First-principles data

zircon-type HfSiO4, P_Si–H_i complex, charge 0, atom: Hf with 8 O at 2.10 to 2.29 Å, 3.1 Å from the defect
functional: r2SCAN ΔSCF
remark: such values missed their lab check, which had only other elements; the frozen core may make Hf's shifts 10 to 20% too large
ΔBE(Hf 4f) vs. defect-free bulk: -0.27 eV
initial-state contribution to the Hf 4f core-level shift relative to the perfect crystal: -0.26 eV
final-state relaxation contribution to the Hf 4f BE shift from the perfect-lattice value: -0.01 eV

sapphire (Al$_2$O$_3$), substitutional bismuth impurity at the aluminum site, charge -1, spin 1/2, about C3 symmetry, nucleus: Bi with 3 O at 2.14 Å, part of the defect and with the most spin
functional: HSE06
remark: the isotropic part lacks core polarization
Fermi contact hyperfine coupling of ²⁰⁹Bi: -1224 MHz
anisotropic ²⁰⁹Bi hyperfine constant b (A∥ = a + 2b): 955 MHz

amorphous ZrF4 (a-ZrF4), reaction ZrH3* + F* + H2(g) → ZrH4* + HF(g) at a top Zr atom (originally bonded to 6 F), 1.39 nm² slab cell
functional: ωB97M-V//r2SCAN+rVV10
remark: not checked against measurements; one site of one small amorphous model
ligand uptake energy (negative = exothermic): 2.06 eV

amorphous HfO2 on amorphous Al2O3, O atom (bonded to 3 Al at 1.76 to 1.95 Å; 3.8 Å from the defect's centre; 5.6 Å into the amorphous Al2O3 from the interface) at interstitial H (charge +1; 4.9 Å into the amorphous Al2O3 from the interface) in a stack
functional: HSE06 ΔSCF
remark: atoms' shifts narrowly missed their lab check; one small model of the interface
O 1s binding energy shift relative to the average inside the defect-free amorphous Al2O3: 0.61 eV